Simulation summary

- Pt3Cu2 in R-3m, at 20 GPa: r2SCAN meta-GGA density of states within about 0.2 eV of the Fermi level 0.702 states/eV per atom
- NiCu4 in P42/m, at 4 gigapascals: DFT (PBEsol) density of states within about 0.4 eV of the Fermi level 0.486 states/eV per atom